Computed values

Formula & System & Functional & Remark & Result \\
\hline
the gas-phase reaction CH3CH2SH + Si(O)(OSiH3)2 → Si(OH)(OSiH3)2(SCH2CH3) & second reactant: a molecular model of a silanone, which is an Si=O; surface modeled: silica & collision theory for hard spheres 5 Å across & not checked against measurements; no saddle was found, and the real rate may be far lower & log10 of the upper-bound bimolecular rate constant in cm³/(molecule·s) at 100 °C (high-pressure limit) -9.5; log10 of the upper-bound bimolecular rate constant in cm³/(molecule·s) at 200 °C (high-pressure limit) -9.4; log10 of the upper-bound bimolecular rate constant in cm³/(molecule·s) at 300 °C (high-pressure limit) -9.4; log10 of the upper-bound bimolecular rate constant in cm³/(molecule·s) at 400 °C (high-pressure limit) -9.3 \\
homogeneous gas reaction in which MoBr$_{4}$ and BH$_{3}$ swap ligands to yield MoHBr$_{3}$ and BH$_{2}$Br & - & collision-limit rate theory on CCSD(T)//ωB97X-D3(BJ) & not checked against measurements; no saddle was found, and the real rate may be far lower & log10 of the upper-bound bimolecular rate constant in cm³/(molecule·s) at 100 °C (high-pressure limit) -11.6; log10 of the upper-bound bimolecular rate constant in cm³/(molecule·s) at 200 °C (high-pressure limit) -10.7; log10 of the upper-bound bimolecular rate constant in cm³/(molecule·s) at 300 °C (high-pressure limit) -10.1; log10 of the upper-bound bimolecular rate constant in cm³/(molecule·s) at 400 °C (high-pressure limit) -9.7 \\
the gas-phase ligand exchange ScCp3 + AlH3 → ScHCp2 + AlH2Cp & - & collision-limit rate theory on ωB97M-V//ωB97X-D3(BJ) & not checked against measurements; no saddle was found, and the real rate may be far lower; the pair may be trapped as a complex & log10 of the upper-bound bimolecular rate constant in cm³/(molecule·s) at 100 °C (high-pressure limit) -10.2; log10 of the upper-bound bimolecular rate constant in cm³/(molecule·s) at 200 °C (high-pressure limit) -9.6; log10 of the upper-bound bimolecular rate constant in cm³/(molecule·s) at 300 °C (high-pressure limit) -9.4; log10 of the upper-bound bimolecular rate constant in cm³/(molecule·s) at 400 °C (high-pressure limit) -9.3 \\
homogeneous gas reaction in which ZrF$_{4}$ and AlH$_{3}$ swap ligands to yield ZrHF$_{3}$ and AlH$_{2}$F & - & collision-limit rate theory on PBE0-D3(BJ)//ωB97X-D3(BJ) & not checked against measurements; no saddle was found, and the real rate may be far lower; the pair may be trapped as a complex & log10 of the upper-bound bimolecular rate constant in cm³/(molecule·s) at 100 °C (high-pressure limit) -13.1; log10 of the upper-bound bimolecular rate constant in cm³/(molecule·s) at 200 °C (high-pressure limit) -12.0; log10 of the upper-bound bimolecular rate constant in cm³/(molecule·s) at 300 °C (high-pressure limit) -11.3; log10 of the upper-bound bimolecular rate constant in cm³/(molecule·s) at 400 °C (high-pressure limit) -10.8 \\
homogeneous gas reaction in which ScBr$_{3}$ and AlH$_{3}$ swap ligands to yield ScHBr$_{2}$ and AlH$_{2}$Br & - & collision-limit rate theory on ωB97M-V//ωB97X-D3(BJ) & not checked against measurements; no saddle was found, and the real rate may be far lower; the pair may be trapped as a complex & log10 of the upper-bound bimolecular rate constant in cm³/(molecule·s) at 100 °C (high-pressure limit) -15.4; log10 of the upper-bound bimolecular rate constant in cm³/(molecule·s) at 200 °C (high-pressure limit) -13.7; log10 of the upper-bound bimolecular rate constant in cm³/(molecule·s) at 300 °C (high-pressure limit) -12.6; log10 of the upper-bound bimolecular rate constant in cm³/(molecule·s) at 400 °C (high-pressure limit) -11.8 \\
the gas-phase ligand exchange CuI + AlH3 → CuH + AlH2I & - & collision-limit rate theory on ωB97M-V//ωB97X-D3(BJ) & not checked against measurements; no saddle was found, and the real rate may be far lower; the pair may be trapped as a complex & log10 of the upper-bound bimolecular rate constant in cm³/(molecule·s) at 100 °C (high-pressure limit) -11.0; log10 of the upper-bound bimolecular rate constant in cm³/(molecule·s) at 200 °C (high-pressure limit) -10.6; log10 of the upper-bound bimolecular rate constant in cm³/(molecule·s) at 300 °C (high-pressure limit) -10.3; log10 of the upper-bound bimolecular rate constant in cm³/(molecule·s) at 400 °C (high-pressure limit) -10.1 \\
the gas-phase ligand exchange TaBr5 + AlCl3 → TaBr4Cl + AlBrCl2 & - & collision-limit rate theory on r2SCAN-D4//ωB97X-D3(BJ) & not checked against measurements; no saddle was found, and the real rate may be far lower & log10 of the upper-bound bimolecular rate constant in cm³/(molecule·s) at 100 °C (high-pressure limit) -9.7; log10 of the upper-bound bimolecular rate constant in cm³/(molecule·s) at 200 °C (high-pressure limit) -9.7; log10 of the upper-bound bimolecular rate constant in cm³/(molecule·s) at 300 °C (high-pressure limit) -9.6; log10 of the upper-bound bimolecular rate constant in cm³/(molecule·s) at 400 °C (high-pressure limit) -9.6 \\
gas-phase abstraction reaction of NbCl$_{5}$ with SiH$_{3}$ to give NbCl$_{4}$ and SiH$_{3}$Cl & - & collision theory for hard spheres 5 Å across & not checked against measurements; no saddle was found, and the real rate may be far lower; one step's saddle wasn't found in DFT & log10 of the upper-bound bimolecular rate constant in cm³/(molecule·s) at 100 °C (high-pressure limit) -9.4; log10 of the upper-bound bimolecular rate constant in cm³/(molecule·s) at 200 °C (high-pressure limit) -9.3; log10 of the upper-bound bimolecular rate constant in cm³/(molecule·s) at 300 °C (high-pressure limit) -9.3; log10 of the upper-bound bimolecular rate constant in cm³/(molecule·s) at 400 °C (high-pressure limit) -9.3 \\
gas-phase reaction Ru(cyclo[CHCHCHCHN])(EtCp) + SiF(OSiH3)3 → Ru(EtCp)F + Si(OSiH3)3(cyclo[NCHCHCHCH]) & second reactant: a molecular model of a fluoride; surface modeled: silica & collision-limit rate theory on PBE0-D3(BJ)//ωB97X-D3(BJ) & not checked against measurements; no saddle was found, and the real rate may be far lower & log10 of the upper-bound bimolecular rate constant in cm³/(molecule·s) at 100 °C (high-pressure limit) -40.3; log10 of the upper-bound bimolecular rate constant in cm³/(molecule·s) at 200 °C (high-pressure limit) -33.5; log10 of the upper-bound bimolecular rate constant in cm³/(molecule·s) at 300 °C (high-pressure limit) -29.1; log10 of the upper-bound bimolecular rate constant in cm³/(molecule·s) at 400 °C (high-pressure limit) -26.0 \\
the gas-phase oxidative addition RhCl(PF3) + HCl → RhHCl2(PF3) & - & collision theory for hard spheres 5 Å across & not checked against measurements; no saddle was found, and the real rate may be far lower; needs a change of spin, so may be far slower; may be far slower at low pressure & log10 of the upper-bound rate coefficient in cm³/(molecule·s) at the high-pressure limit (HPL) for the singlet route at 100 °C -9.4; log10 of the upper-bound rate coefficient in cm³/(molecule·s) at the high-pressure limit (HPL) for the singlet route at 200 °C -9.4; log10 of the upper-bound rate coefficient in cm³/(molecule·s) at the high-pressure limit (HPL) for the singlet route at 300 °C -9.3; log10 of the upper-bound rate coefficient in cm³/(molecule·s) at the high-pressure limit (HPL) for the singlet route at 400 °C -9.3 \\
homogeneous gas reaction in which HfF$_{4}$ and Al(CH$_{3}$)$_{2}$Cl swap ligands to yield HfClF$_{3}$ and Al(CH$_{3}$)$_{2}$F & - & collision-limit rate theory on CCSD(T)//ωB97X-D3(BJ) & not checked against measurements; no saddle was found, and the real rate may be far lower; the pair may be trapped as a complex & log10 of the upper-bound bimolecular rate constant in cm³/(molecule·s) at 100 °C (high-pressure limit) -9.6; log10 of the upper-bound bimolecular rate constant in cm³/(molecule·s) at 200 °C (high-pressure limit) -9.5; log10 of the upper-bound bimolecular rate constant in cm³/(molecule·s) at 300 °C (high-pressure limit) -9.5; log10 of the upper-bound bimolecular rate constant in cm³/(molecule·s) at 400 °C (high-pressure limit) -9.5 \\
the gas-phase protolysis Al(CH3)2Cl + (CH3)2NNH2 → Al(CH3N(CH3)NH)(CH3)2 + HCl & - & collision-limit rate theory on CCSD(T)//ωB97X-D3(BJ) & the same calculation in ωB97M-V missed its lab check on rates; no saddle was found, and the real rate may be far lower; the pair may be trapped as a complex & log10 of the upper-bound bimolecular rate constant in cm³/(molecule·s) at 100 °C (high-pressure limit) -19.5; log10 of the upper-bound bimolecular rate constant in cm³/(molecule·s) at 200 °C (high-pressure limit) -17.7; log10 of the upper-bound bimolecular rate constant in cm³/(molecule·s) at 300 °C (high-pressure limit) -16.4; log10 of the upper-bound bimolecular rate constant in cm³/(molecule·s) at 400 °C (high-pressure limit) -15.6 \\
gas-phase ligand exchange Cu(iPr-amd) + Zn(C2H5)2 → Cu(C2H5) + Zn(iPr-amd)(C2H5) & iPr-amd: N,N'-diisopropylacetamidinate & collision theory for hard spheres 5 Å across & not checked against measurements; no saddle was found, and the real rate may be far lower; the pair may be trapped as a complex & log10 of the upper-bound bimolecular rate constant in cm³/(molecule·s) at 100 °C (high-pressure limit) -9.6; log10 of the upper-bound bimolecular rate constant in cm³/(molecule·s) at 200 °C (high-pressure limit) -9.5; log10 of the upper-bound bimolecular rate constant in cm³/(molecule·s) at 300 °C (high-pressure limit) -9.5; log10 of the upper-bound bimolecular rate constant in cm³/(molecule·s) at 400 °C (high-pressure limit) -9.5 \\
homogeneous gas reaction in which CuI and BH$_{3}$ swap ligands to yield CuH and BH$_{2}$I & - & collision-limit rate theory on PBE0-D3(BJ)//ωB97X-D3(BJ) & not checked against measurements; no saddle was found, and the real rate may be far lower; one step's saddle wasn't found in DFT & log10 of the upper-bound bimolecular rate constant in cm³/(molecule·s) at 100 °C (high-pressure limit) -21.0; log10 of the upper-bound bimolecular rate constant in cm³/(molecule·s) at 200 °C (high-pressure limit) -18.4; log10 of the upper-bound bimolecular rate constant in cm³/(molecule·s) at 300 °C (high-pressure limit) -16.8; log10 of the upper-bound bimolecular rate constant in cm³/(molecule·s) at 400 °C (high-pressure limit) -15.6 \\
homogeneous gas reaction in which MoO$_{2}$Br$_{2}$ and Al(CH$_{3}$)$_{2}$Cl swap ligands to yield MoO$_{2}$BrCl and Al(CH$_{3}$)$_{2}$Br & - & collision-limit rate theory on PBE0-D3(BJ)//ωB97X-D3(BJ) & not checked against measurements; no saddle was found, and the real rate may be far lower & log10 of the upper-bound bimolecular rate constant in cm³/(molecule·s) at 100 °C (high-pressure limit) -10.2; log10 of the upper-bound bimolecular rate constant in cm³/(molecule·s) at 200 °C (high-pressure limit) -10.0; log10 of the upper-bound bimolecular rate constant in cm³/(molecule·s) at 300 °C (high-pressure limit) -9.9; log10 of the upper-bound bimolecular rate constant in cm³/(molecule·s) at 400 °C (high-pressure limit) -9.8 \\
gas-phase protolysis Cu(Me-amd) + CH3OH → Cu(CH3O) + HMe-amd & HMe-amd: N,N'-dimethylacetamidine, Me-amd: N,N'-dimethylacetamidinate & collision-limit rate theory on PW6B95-D3(BJ)//ωB97X-D3(BJ) & the same calculation in ωB97M-V missed its lab check on rates; no saddle was found, and the real rate may be far lower; the pair may be trapped as a complex & log10 of the upper-bound bimolecular rate constant in cm³/(molecule·s) at 100 °C (high-pressure limit) -16.5; log10 of the upper-bound bimolecular rate constant in cm³/(molecule·s) at 200 °C (high-pressure limit) -14.8; log10 of the upper-bound bimolecular rate constant in cm³/(molecule·s) at 300 °C (high-pressure limit) -13.6; log10 of the upper-bound bimolecular rate constant in cm³/(molecule·s) at 400 °C (high-pressure limit) -12.8 \\
homogeneous gas reaction in which TiBr$_{4}$ and BH$_{3}$ swap ligands to yield TiHBr$_{3}$ and BH$_{2}$Br & - & collision-limit rate theory on ωB97M-V//ωB97X-D3(BJ) & not checked against measurements; no saddle was found, and the real rate may be far lower & log10 of the upper-bound bimolecular rate constant in cm³/(molecule·s) at 100 °C (high-pressure limit) -17.9; log10 of the upper-bound bimolecular rate constant in cm³/(molecule·s) at 200 °C (high-pressure limit) -15.7; log10 of the upper-bound bimolecular rate constant in cm³/(molecule·s) at 300 °C (high-pressure limit) -14.2; log10 of the upper-bound bimolecular rate constant in cm³/(molecule·s) at 400 °C (high-pressure limit) -13.1 \\
gas-phase insertion pathway from HfI$_{4}$ + SiH$_{2}$ to Hf(SiH$_{2}$I)I$_{3}$ & - & collision theory for hard spheres 5 Å across & not checked against measurements; no saddle was found, and the real rate may be far lower; may be far slower at low pressure & log10 of the upper-bound bimolecular rate constant in cm³/(molecule·s) at 100 °C (high-pressure limit) -9.4; log10 of the upper-bound bimolecular rate constant in cm³/(molecule·s) at 200 °C (high-pressure limit) -9.3; log10 of the upper-bound bimolecular rate constant in cm³/(molecule·s) at 300 °C (high-pressure limit) -9.3; log10 of the upper-bound bimolecular rate constant in cm³/(molecule·s) at 400 °C (high-pressure limit) -9.3 \\
homogeneous gas reaction in which TiCl$_{4}$ and AlH(CH$_{3}$)$_{2}$ swap ligands to yield TiHCl$_{3}$ and Al(CH$_{3}$)$_{2}$Cl & - & collision-limit rate theory on r2SCAN-D4//ωB97X-D3(BJ) & not checked against measurements; no saddle was found, and the real rate may be far lower & log10 of the upper-bound bimolecular rate constant in cm³/(molecule·s) at 100 °C (high-pressure limit) -10.2; log10 of the upper-bound bimolecular rate constant in cm³/(molecule·s) at 200 °C (high-pressure limit) -9.9; log10 of the upper-bound bimolecular rate constant in cm³/(molecule·s) at 300 °C (high-pressure limit) -9.8; log10 of the upper-bound bimolecular rate constant in cm³/(molecule·s) at 400 °C (high-pressure limit) -9.6 \\
gas-phase ligand exchange Al(CH3CH(CH3)O)(CH3)2 + AlH3 → AlH(CH3CH(CH3)O)(CH3) + AlH2(CH3) & - & collision-limit rate theory on r2SCAN-D4//ωB97X-D3(BJ) & not checked against measurements; no saddle was found, and the real rate may be far lower; the pair may be trapped as a complex & log10 of the upper-bound bimolecular rate constant in cm³/(molecule·s) at 100 °C (high-pressure limit) -9.5; log10 of the upper-bound bimolecular rate constant in cm³/(molecule·s) at 200 °C (high-pressure limit) -9.4; log10 of the upper-bound bimolecular rate constant in cm³/(molecule·s) at 300 °C (high-pressure limit) -9.4; log10 of the upper-bound bimolecular rate constant in cm³/(molecule·s) at 400 °C (high-pressure limit) -9.3 \\
the gas-phase silylation ScBr3 + SiH2Cl2 → Sc(SiHCl2)Br2 + HBr & - & collision-limit rate theory on ωB97M-V//ωB97X-D3(BJ) & not checked against measurements; no saddle was found, and the real rate may be far lower & log10 of the upper-bound bimolecular rate constant in cm³/(molecule·s) at 100 °C (high-pressure limit) -30.9; log10 of the upper-bound bimolecular rate constant in cm³/(molecule·s) at 200 °C (high-pressure limit) -26.4; log10 of the upper-bound bimolecular rate constant in cm³/(molecule·s) at 300 °C (high-pressure limit) -23.5; log10 of the upper-bound bimolecular rate constant in cm³/(molecule·s) at 400 °C (high-pressure limit) -21.4 \\
homogeneous gas reaction in which TiCl$_{4}$ and AlI$_{3}$ swap ligands to yield TiCl$_{3}$I and AlClI$_{2}$ & - & collision-limit rate theory on PBE0-D3(BJ)//ωB97X-D3(BJ) & not checked against measurements; no saddle was found, and the real rate may be far lower & log10 of the upper-bound bimolecular rate constant in cm³/(molecule·s) at 100 °C (high-pressure limit) -9.8; log10 of the upper-bound bimolecular rate constant in cm³/(molecule·s) at 200 °C (high-pressure limit) -9.7; log10 of the upper-bound bimolecular rate constant in cm³/(molecule·s) at 300 °C (high-pressure limit) -9.7; log10 of the upper-bound bimolecular rate constant in cm³/(molecule·s) at 400 °C (high-pressure limit) -9.6 \\
the gas-phase abstraction Ru(CH3)Cp(CO)2 + OH → Ru(CH2)Cp(CO)2 + H2O & - & collision theory for hard spheres 5 Å across & not checked against measurements; no saddle was found, and the real rate may be far lower & log10 of the upper-bound bimolecular rate constant in cm³/(molecule·s) at 100 °C (high-pressure limit) -9.3; log10 of the upper-bound bimolecular rate constant in cm³/(molecule·s) at 200 °C (high-pressure limit) -9.2; log10 of the upper-bound bimolecular rate constant in cm³/(molecule·s) at 300 °C (high-pressure limit) -9.2; log10 of the upper-bound bimolecular rate constant in cm³/(molecule·s) at 400 °C (high-pressure limit) -9.1 \\
the gas-phase ligand exchange WO2Cl2 + BH3 → WH(O)2Cl + BH2Cl & - & collision-limit rate theory on ωB97M-V//ωB97X-D3(BJ) & not checked against measurements; no saddle was found, and the real rate may be far lower & log10 of the upper-bound bimolecular rate constant in cm³/(molecule·s) at 100 °C (high-pressure limit) -11.5; log10 of the upper-bound bimolecular rate constant in cm³/(molecule·s) at 200 °C (high-pressure limit) -10.8; log10 of the upper-bound bimolecular rate constant in cm³/(molecule·s) at 300 °C (high-pressure limit) -10.3; log10 of the upper-bound bimolecular rate constant in cm³/(molecule·s) at 400 °C (high-pressure limit) -10.0 \\
the gas-phase ligand exchange MoI4 + AlCl3 → MoClI3 + AlCl2I & - & collision-limit rate theory on PBE0-D3(BJ)//ωB97X-D3(BJ) & not checked against measurements; no saddle was found, and the real rate may be far lower & log10 of the upper-bound bimolecular rate constant in cm³/(molecule·s) at 100 °C (high-pressure limit) -11.0; log10 of the upper-bound bimolecular rate constant in cm³/(molecule·s) at 200 °C (high-pressure limit) -10.5; log10 of the upper-bound bimolecular rate constant in cm³/(molecule·s) at 300 °C (high-pressure limit) -10.1; log10 of the upper-bound bimolecular rate constant in cm³/(molecule·s) at 400 °C (high-pressure limit) -9.9 \\
gas-phase insertion pathway from AlH(CH$_{3}$)$_{2}$ + SiF$_{2}$ to Al(SiHF$_{2}$)(CH$_{3}$)$_{2}$ & - & collision theory for hard spheres 5 Å across & not checked against measurements; no saddle was found, and the real rate may be far lower; may be far slower at low pressure & log10 of the upper-bound bimolecular rate constant in cm³/(molecule·s) at 100 °C (high-pressure limit) -9.4; log10 of the upper-bound bimolecular rate constant in cm³/(molecule·s) at 200 °C (high-pressure limit) -9.3; log10 of the upper-bound bimolecular rate constant in cm³/(molecule·s) at 300 °C (high-pressure limit) -9.3; log10 of the upper-bound bimolecular rate constant in cm³/(molecule·s) at 400 °C (high-pressure limit) -9.3 \\
gas-phase insertion pathway from ZrCl$_{4}$ + SiCl$_{2}$ to Zr(SiCl$_{3}$)Cl$_{3}$ & - & collision-limit rate theory on PW6B95-D3(BJ)//ωB97X-D3(BJ) & the same calculation in ωB97M-V missed its lab check on rates; no saddle was found, and the real rate may be far lower; may be far slower at low pressure; the bond is only partly broken in the product & log10 of the upper-bound bimolecular rate constant in cm³/(molecule·s) at 100 °C (high-pressure limit) -9.6; log10 of the upper-bound bimolecular rate constant in cm³/(molecule·s) at 200 °C (high-pressure limit) -9.8; log10 of the upper-bound bimolecular rate constant in cm³/(molecule·s) at 300 °C (high-pressure limit) -10.3; log10 of the upper-bound bimolecular rate constant in cm³/(molecule·s) at 400 °C (high-pressure limit) -10.8 \\
the gas-phase ligand exchange YCl3 + Si2H6 → YHCl2 + SiH3SiH2Cl & - & collision-limit rate theory on r2SCAN-D4//ωB97X-D3(BJ) & not checked against measurements; no saddle was found, and the real rate may be far lower & log10 of the upper-bound bimolecular rate constant in cm³/(molecule·s) at 100 °C (high-pressure limit) -29.2; log10 of the upper-bound bimolecular rate constant in cm³/(molecule·s) at 200 °C (high-pressure limit) -24.7; log10 of the upper-bound bimolecular rate constant in cm³/(molecule·s) at 300 °C (high-pressure limit) -21.7; log10 of the upper-bound bimolecular rate constant in cm³/(molecule·s) at 400 °C (high-pressure limit) -19.6 \\
the gas-phase ligand exchange AlF3 + TiCl4 → AlClF2 + TiCl3F & - & collision-limit rate theory on PW6B95-D3(BJ)//ωB97X-D3(BJ) & not checked against measurements; no saddle was found, and the real rate may be far lower & log10 of the upper-bound bimolecular rate constant in cm³/(molecule·s) at 100 °C (high-pressure limit) -9.6; log10 of the upper-bound bimolecular rate constant in cm³/(molecule·s) at 200 °C (high-pressure limit) -9.5; log10 of the upper-bound bimolecular rate constant in cm³/(molecule·s) at 300 °C (high-pressure limit) -9.5; log10 of the upper-bound bimolecular rate constant in cm³/(molecule·s) at 400 °C (high-pressure limit) -9.4 \\
gas-phase ligand exchange CoCp2 + AlH3 → CoHCp + AlH2Cp & - & collision-limit rate theory on ωB97M-V//ωB97X-D3(BJ) & not checked against measurements; no saddle was found, and the real rate may be far lower; needs a change of spin, so may be far slower & log10 of an upper bound on the rate constant in cm³ molecule⁻¹ s⁻¹ (100 °C, quartet path, high-pressure limit) -16.3; log10 of an upper bound on the rate constant in cm³ molecule⁻¹ s⁻¹ (200 °C, quartet path, high-pressure limit) -14.1; log10 of an upper bound on the rate constant in cm³ molecule⁻¹ s⁻¹ (300 °C, quartet path, high-pressure limit) -12.6; log10 of an upper bound on the rate constant in cm³ molecule⁻¹ s⁻¹ (400 °C, quartet path, high-pressure limit) -11.6 \\
gas-phase ligand exchange InCp + AlCl3 → InCl + AlCpCl2 & - & collision-limit rate theory on r2SCAN-D4//ωB97X-D3(BJ) & not checked against measurements; no saddle was found, and the real rate may be far lower; one step's saddle wasn't found in DFT & log10 of the upper-bound bimolecular rate constant in cm³/(molecule·s) at 100 °C (high-pressure limit) -12.6; log10 of the upper-bound bimolecular rate constant in cm³/(molecule·s) at 200 °C (high-pressure limit) -11.8; log10 of the upper-bound bimolecular rate constant in cm³/(molecule·s) at 300 °C (high-pressure limit) -11.3; log10 of the upper-bound bimolecular rate constant in cm³/(molecule·s) at 400 °C (high-pressure limit) -10.9 \\
the gas-phase protolysis NiCl2 + N2H4 → Ni(NH2NH)Cl + HCl & - & collision-limit rate theory on ωB97M-V//ωB97X-D3(BJ) & this method missed its lab check on rates; no saddle was found, and the real rate may be far lower; a ground state's spin is unsure; the pair may be trapped as a complex & log10 of the upper-bound bimolecular rate constant in cm³/(molecule·s) at 100 °C (high-pressure limit) -15.9; log10 of the upper-bound bimolecular rate constant in cm³/(molecule·s) at 200 °C (high-pressure limit) -14.3; log10 of the upper-bound bimolecular rate constant in cm³/(molecule·s) at 300 °C (high-pressure limit) -13.2; log10 of the upper-bound bimolecular rate constant in cm³/(molecule·s) at 400 °C (high-pressure limit) -12.5 \\